{"compound": "bare CoSi2(111), ending in a Si-Co-Si trilayer", "system": "Cl atom (bonded to Mo, and to Si and Co of the surface) of intact adsorbed MoOCl4, coverage 0.91 per nm²", "method": "RPBE ΔSCF on r2SCAN+rVV10 geometries", "remark": "not checked against measurements; partly dissociated, with a bond stretched by over 18%; at best metastable, as a reacted form is lower", "core-level Cl 2p3/2 binding-energy shift (relative to Cl bonded to Mo in gaseous MoOCl4, after adding the adsorbate-free surface's work function) [eV]": -2.04}
{"compound": "pristine platinum (111) substrate", "system": "Cl atom (in AlCl2; bonded to Al, and to Pt of the surface) of the adsorbed product of the step AlCl3 → AlCl2* + Cl*, coverage 0.94 × 10¹⁴ cm⁻²", "method": "RPBE ΔSCF on r2SCAN+rVV10 geometries", "remark": "not checked against measurements; the program warned about the relaxation's electronic state; the product may have lower forms", "core-level Cl 2p3/2 binding-energy shift (relative to Cl bonded to Al in gaseous AlCl3, after adding the adsorbate-free surface's work function) [eV]": -2.66}
{"compound": "unpassivated silicon (100) in the p(2×2) tilted-dimer structure", "system": "Cl atom (in Cl2Nb; bonded to Nb; one of 2 alike) of reacted NbCl5 (split into Cl2Nb (on Si) and 3 × Cl (on Si)), coverage 0.85 × 10¹⁴ cm⁻²", "method": "r2SCAN ΔSCF on r2SCAN+rVV10 geometries", "remark": "not checked against measurements; other products may be lower; less sure, as electrons probably drifted into a level that the hole pulls down", "core-level Cl 2p3/2 binding-energy shift (relative to Cl bonded to Nb in gaseous NbCl5, a mean over 5 such atoms) [eV]": -2.03, "final-state (screening) part of the Cl 2p3/2 shift (relative to Cl bonded to Nb in gaseous NbCl5, a mean over 5 such atoms) [eV]": -1.91}
{"compound": "aminated monoclinic HfO2(001) with 3.8 × 10¹⁴ cm⁻² bridging NH2 and 3.8 × 10¹⁴ cm⁻² bridging OH", "system": "Cl atom (bonded to Hf, and to Hf of the surface; accepting an H bond from N; one of 2 alike) of intact adsorbed HfCl4, coverage 0.95 × 10¹⁴ cm⁻²", "method": "r2SCAN ΔSCF on r2SCAN+rVV10 geometries", "remark": "not checked against measurements; the surface is metastable, as it has a lower form", "core-level Cl 2p3/2 binding-energy shift (relative to Cl bonded to Hf in gaseous HfCl4) [eV]": -3.00, "initial-state part of the Cl 2p3/2 shift (relative to Cl bonded to Hf in gaseous HfCl4) [eV]": -1.69, "final-state (screening) part of the Cl 2p3/2 shift (relative to Cl bonded to Hf in gaseous HfCl4) [eV]": -1.31}
{"compound": "AlN(0001) with OH (θ = 3/4) and H2O (θ = 1/4) coadsorbed on separate top-layer Al atoms", "system": "Cl atom (bonded to Si; accepting 2 H bonds from O; one of 2 alike) of intact adsorbed SiCl4, coverage 1.00 × 10¹⁴ cm⁻²", "method": "r2SCAN ΔSCF on r2SCAN+rVV10 geometries", "remark": "not checked against measurements; the slab has an unscreened polarization field; the surface is metastable, as it has a lower form; partly dissociated, with a bond stretched by over 18%; a bond of the surface opens", "core-level Cl 2p3/2 binding-energy shift (relative to Cl bonded to Si in gaseous SiCl4) [eV]": -3.40, "initial-state part of the Cl 2p3/2 shift (relative to Cl bonded to Si in gaseous SiCl4) [eV]": -2.00, "final-state (screening) part of the Cl 2p3/2 shift (relative to Cl bonded to Si in gaseous SiCl4) [eV]": -1.40}
{"compound": "clean (101) face of TiO2 in the anatase structure", "system": "Cl atom (bonded to Ti) of intact adsorbed TiCl4, coverage 0.86 × 10¹⁴ cm⁻²", "method": "HSE06 ΔSCF on r2SCAN+rVV10 geometries", "remark": "not checked against measurements", "core-level Cl 2p3/2 binding-energy shift (relative to Cl bonded to Ti in gaseous TiCl4) [eV]": -2.61}
{"compound": "bare (0001) surface of α-Al2O3", "system": "Cl atom (in Cl4Nb; bonded to Nb, and to Al of the surface; one of 2 alike) of reacted NbCl5 (split into Cl4Nb (on Al and O) and Cl (on Al)), coverage 0.73 × 10¹⁴ cm⁻²", "method": "r2SCAN ΔSCF on r2SCAN+rVV10 geometries", "remark": "not checked against measurements; other products may be lower", "core-level Cl 2p3/2 binding-energy shift (relative to Cl bonded to Nb in gaseous NbCl5, a mean over 5 such atoms) [eV]": -1.34, "initial-state part of the Cl 2p3/2 shift (relative to Cl bonded to Nb in gaseous NbCl5, a mean over 5 such atoms) [eV]": -0.82, "final-state (screening) part of the Cl 2p3/2 shift (relative to Cl bonded to Nb in gaseous NbCl5, a mean over 5 such atoms) [eV]": -0.52}
{"compound": "amorphous InGaZnO4 with 6.9 OH per nm²", "system": "Cl atom (bonded to Ta, and to Zn of the surface) of intact adsorbed TaCl5, coverage 0.86 per nm²", "method": "HSE06 ΔSCF on r2SCAN+rVV10 geometries", "remark": "not checked against measurements; one small patch, and a learned potential made the glass; the surface is metastable, as it has a lower form; at best metastable, as a reacted form is lower; a bond of the surface opens", "core-level Cl 2p3/2 binding-energy shift (relative to Cl bonded to Ta in gaseous TaCl5, a mean over 5 such atoms) [eV]": -2.25}
{"compound": "fluorinated β-Ga2O3(010) (terminal F 2.9 nm⁻², bridging F 8.7 nm⁻²)", "system": "Cl atom (in Cl3Hf; bonded to Hf, and to Ga of the surface) of reacted HfCl4 (split into Cl3Hf (on F and Ga) and Cl (on Ga)), coverage 0.73 × 10¹⁴ cm⁻²", "method": "r2SCAN ΔSCF on r2SCAN+rVV10 geometries", "remark": "not checked against measurements; the surface is metastable, as it has a lower form; other products may be lower", "core-level Cl 2p3/2 binding-energy shift (relative to Cl bonded to Hf in gaseous HfCl4) [eV]": -0.33, "initial-state part of the Cl 2p3/2 shift (relative to Cl bonded to Hf in gaseous HfCl4) [eV]": 0.76, "final-state (screening) part of the Cl 2p3/2 shift (relative to Cl bonded to Hf in gaseous HfCl4) [eV]": -1.09}
{"compound": "bare (111) surface of cubic bixbyite In2O3", "system": "Cl atom (bonded to 2 In of the surface) of reacted TaCl5 (split into Cl4Ta (on In and O) and Cl (on In)), coverage 0.56 × 10¹⁴ cm⁻²", "method": "r2SCAN ΔSCF on r2SCAN+rVV10 geometries", "remark": "not checked against measurements; other products may be lower", "core-level Cl 2p3/2 binding-energy shift (relative to Cl bonded to Ta in gaseous TaCl5, a mean over 5 such atoms) [eV]": -2.57, "initial-state part of the Cl 2p3/2 shift (relative to Cl bonded to Ta in gaseous TaCl5, a mean over 5 such atoms) [eV]": -1.33, "final-state (screening) part of the Cl 2p3/2 shift (relative to Cl bonded to Ta in gaseous TaCl5, a mean over 5 such atoms) [eV]": -1.24}